crystal, system, experiment, functional, remark, result
triclinic HfZrO4(001) [baddeleyite (001)]/Sr3SiO(010) heterojunction, -, -, r²SCAN+rVV10 with HSE06 band edges, -, VBM of HfZrO4 relative to Sr3SiO -4.67 eV; CBM of HfZrO4 relative to Sr3SiO 0.01 eV
Bi substituting for Si at the NiSi2(110)/Si(110) interface, 1.59×10¹⁴ per cm², -, HSE06, an idealized interface; the same calculation in r2SCAN failed its lab check, "dopant segregation energy (interface minus Si bulk) -0.68 eV; E(solute at interface) − E(solute in bulk NiSi2) -1.51 eV; relative solute energy in bulk NiSi2 (solute in bulk Si taken as zero) 0.83 eV; electron Schottky barrier height shift, doped minus undoped -0.10 eV"
Co2FeAl(110)/tetragonal BaTiO3(110), -, -, r²SCAN+rVV10 with HSE06 band edges, this method failed a lab check: a barrier's change between two metals on one substrate, Schottky barrier to the conduction band 0.08 eV; Schottky barrier to the valence band 3.20 eV
"InGaAs2(100) [zincblende (110)]/AlInP2(112) [zincblende (110)] heterojunction, coincidence cell 4", -, -, r²SCAN+rVV10, not checked against measurements, VBM of InGaAs2 relative to AlInP2 0.72 eV; CBM of InGaAs2 relative to AlInP2 -0.84 eV
amorphous Hf0.7La0.3O1.59N0.18/4H-SiC interface, -, -, r²SCAN, a learned potential made the glass, gate insulator density ρ_ins 8.121 g cm⁻³; insulator's high-frequency relative permittivity ε∞ 4.335
F-43m AlSb(110) on Pmn21 Cu2MgSiS4(010), -, -, r²SCAN+rVV10, -, work per unit area to separate the interface into two free surfaces 0.61 J/m2; shortest interfacial contact distance 2.49 Å; interfacial dipole 0.17 eV
RuSb/4H-SiC(0001), -, -, r²SCAN with HSE06 band edges, this method failed its lab check, Schottky barrier to the conduction band 1.04 eV; Schottky barrier to the valence band 2.10 eV
Pm-3m HfRu(110) on Pm-3m ScF3(110), -, -, r²SCAN+rVV10 with HSE06 band edges, this method failed a lab check: a barrier's change between two metals on one substrate, Schottky barrier to the conduction band 2.22 eV; Schottky barrier to the valence band 6.57 eV
"InAs/InP0.1875As0.8125, strained to In0.9375Ga0.0625As (110)", -, -, HSE06 + SOC, -, CBM of InP0.1875As0.8125 relative to InAs 0.062 eV; VBM of InAs relative to InP0.1875As0.8125 0.084 eV; calculated bandgap of InAs 0.318 eV; calculated bandgap of InP0.1875As0.8125 0.464 eV
FeSi(100) with an AuSn4(010) overlayer, -, -, r²SCAN+rVV10, this method failed a lab check: work of separation, work per unit area to separate the interface into two free surfaces 2.16 J/m2
Pt(001) bonded to Ga2O3(0001) (corundum structure), -, "Pt on Ga2O3 (β): Schottky barrier for electrons = 1.04 eV (single crystal, (-201) face, 298 K, Pt/Au contact on bulk substrate, ideality factor 1.28, current-voltage)", r²SCAN+rVV10 with HSE06 band edges, -, Schottky barrier to the conduction band 2.14 eV
V3Pd/AlGaN2(10-10), -, -, r²SCAN with HSE06 band edges, this method failed its lab check, Schottky barrier to the conduction band 1.57 eV; Schottky barrier to the valence band 2.62 eV
amorphous AlPO4/4H-SiC interface, -, -, r²SCAN, a learned potential made the glass, gate insulator density ρ_ins 2.137 g cm⁻³; insulator's high-frequency relative permittivity ε∞ 2.068
Cmc21 Si2N2O(010) on P63/mmc Ti(10-10), -, -, r²SCAN+rVV10, this method missed its lab check, out-of-plane static dielectric constant of the film 6.13
amorphous Ga0.9Zr0.1O1.55 on monolayer WS2, -, -, r²SCAN, a learned potential made the glass; this method failed its lab check, gate insulator density ρ_ins 5.057 g cm⁻³; insulator's high-frequency relative permittivity ε∞ 3.526
Cu(100)–SnSe2 monolayer interface, -, -, r²SCAN+rVV10, the sheet didn't stay whole, Wad (unrelaxed) 2.117 J/m2; equilibrium interlayer distance deq 1.96 Å; contact work function 4.650 eV; shift of the vacuum level caused by the 2D overlayer 0.438 eV
Ca4As2O(001) with a hexagonal MoS2(0001) overlayer, -, -, r²SCAN+rVV10, -, work per unit area to separate the interface into two free surfaces 0.53 J/m2; shortest interfacial contact distance 2.95 Å; interfacial dipole 0.98 eV
bilayer with GeH on top of PbI2, -, -, r²SCAN+rVV10, -, interlayer binding energy per unit area 6.59 meV/Å²; van der Waals gap 2.855 Å; interfacial dipole 0.034 eV
PbSnO3/PbTiO3 on GdScO3(001), -, -, a dielectric-dependent hybrid + SOC, this method failed a lab check: barrier for electrons, CBM of PbTiO3 relative to PbSnO3 -0.275 eV
LaTaO4(100) with a PtSi(101) overlayer, -, -, r²SCAN+rVV10, -, shortest interfacial contact distance 1.65 Å; interfacial dipole 0.69 eV
R-3m As(0001) on F-43m CuBr(110), -, -, r²SCAN+rVV10, -, shortest interfacial contact distance 2.29 Å; interfacial dipole -0.46 eV
RhGe/Si(100), -, -, r²SCAN with HSE06 band edges, -, Schottky barrier to the conduction band 0.58 eV; Schottky barrier to the valence band 0.54 eV
1T'-MoTe2(001) with an Y4C5(100) overlayer, -, -, r²SCAN+rVV10, -, work per unit area to separate the interface into two free surfaces 1.17 J/m2; shortest interfacial contact distance 2.96 Å; contact potential difference Φ(Y4C5) − Φ(MoTe2) -1.28 eV
ErAu2/α-Ga2O3(0001), -, -, r²SCAN, -, interface energy per unit area -3.32 J/m2
Ir(111) bonded to HfSiO4(101) (zircon type), -, -, r²SCAN+rVV10, this method failed a lab check: a work of adhesion's change between two substrates, reversible work per unit area to separate the interface into two free surfaces 1.17 J/m2; work of adhesion (limited to the metal's work of cohesion) 1.17 J/m2; Young contact angle θY 127 °
ScAlN2(010) [wurtzite (10-10)]/Zr3GeO8(001) heterojunction, -, -, r²SCAN+rVV10 with HSE06 band edges, -, VBM of ScAlN2 relative to Zr3GeO8 2.24 eV; CBM of ScAlN2 relative to Zr3GeO8 0.73 eV
Ni2Si/AlGaAs2(001), -, -, r²SCAN, -, interface energy per unit area 1.56 J/m2
Zn(0001) bonded to WO3(001) (monoclinic tungsten trioxide type), -, -, r²SCAN+rVV10, this method failed its lab check, reversible work per unit area to separate the interface into two free surfaces 0.57 J/m2; work of adhesion (limited to the metal's work of cohesion) 0.57 J/m2; Young contact angle θY 91 °
"Sr5Si3 on Si(110), with segregated In", -, -, r²SCAN, -, interface energy per unit area 0.29 J/m2
hexagonal ZnS(0001)A [4H polytype] with an Al(111) overlayer, -, -, r²SCAN+rVV10, this method failed a lab check: work of separation, work per unit area to separate the interface into two free surfaces 1.04 J/m2
Zn(0001) on LaAlO3(10−10) (rhombohedral perovskite structure), -, -, r²SCAN+rVV10 with HSE06 band edges, -, Schottky barrier to the conduction band 1.71 eV
FePt(001) with a Pd3Te2(010) overlayer, -, -, r²SCAN+rVV10, -, work per unit area to separate the interface into two free surfaces 3.29 J/m2; shortest interfacial contact distance 2.69 Å; contact potential difference Φ(Pd3Te2) − Φ(FePt) 0.40 eV